{"formula": "adsorbate-free Rh (111) facet", "case": "Br atom (bonded to H, and to Rh of the surface) of intact adsorbed HBr, surface coverage 1.01 nm⁻²", "xc": "r²SCAN+rVV10", "remark": "at best metastable, as a reacted form is lower", "bond length d(Br-H) [Å]": 1.44, "Br(adsorbate)-Rh(surface) bond distance [Å]": 2.57, "z coordinate relative to the highest non-hydrogen atom of the slab without adsorbate [Å]": 2.7}